At the r²SCAN level, GdMo₂Al₄ (I4/mmm, #139) shows a ρλ along the worst axis of 23.8 ×10⁻¹⁶ Ω m² and a transport spin polarization of -7 %.
At the r²SCAN level, WNi₄Pt₄ (I4/mmm, #139) shows a reflectivity (450 nm) of 69 %, a reflectivity (550 nm) of 69 %, a reflectivity (633 nm) of 68 % and a reflectivity (650 nm) of 68 %.